Compound & Space group & Case & Theory & Mean atomic volume [Å^3/atom] \\
\hline
Ag₃Cu₂GaNi₂ & Pmmm & - & PBE & 14.2 \\
GaN₃ScY & P3m1 & -2.4% biaxial strain in the (0001) plane & SevenNet-l3i5 (machine-learned potential) & 11.7 \\